Simulation summary

[DFT (r2SCAN)] rhombohedral Zn4S2SeTe (space group #160): mean electron effective mass = 0.16 electron masses
[rVV10] triclinic HgGaF4 (space group #2) (remark: doubtful): hole mass (harmonic mean over directions) = 1.353 m_e